Computed values

Crystal	Space group	Case	Theory	Remark	Result
ilmenite-type ZnSiO3	R-3	at 2.5 GPa	LDA (VWN)	-	calculated direct band gap 4.300 eV
hexagonal ordered W₂CSi₀.₅Ge₀.₅	P6̄m2, #187	-	TM	-	N(E) within ~0.2 eV of EF 0.489 states/eV per atom
IrPtCuAl	F-43m	-	N12	-	volume 13.3 Å³ per atom
CuGa7	Fm-3m	-	DFT (LDA)	-	N(E) within ~0.2 eV of EF 0.311 states/eV per atom
monoclinic Ni₂InF₈	C2/m, #12	-	r²SCAN+rVV10	not the ground state	N(E) within ~0.4 eV of EF 0.289 states/eV per atom; electron spin polarization in an energy window around EF -89.99 %; largest local spin magnetic moment μ_spin 2.012 μB
triclinic Bi₄O₇	P1̄, #2	biaxial ε∥ = +2%, (001) plane	DFT-PBEsol	-	minimum optical phonon frequency ω_min at the Γ point (imaginary modes negative) 39.62 cm⁻¹
rhombohedral MgCdZn₅Se₇	R3m, #160	-	MACE-MPA-0 (machine-learned potential)	-	Hill shear modulus 21.01 GPa; Young's modulus (Voigt–Reuss–Hill average) 55.51 GPa; second-order elastic constant C11 86.06 GPa; second-order elastic constant C12 36.72 GPa; second-order elastic constant C13 30.61 GPa; second-order elastic constant C33 97.45 GPa
monoclinic LuSbO₄	C2/c, #15	-	DFT-r2SCAN	-	formation energy from the elements -2.56 eV per atom